DFT results

We ran DFT-PBE on Cs2HgGeBr6 (P4/mmm, #123) and found that its volume per atom is 36.3 Å³ per atom.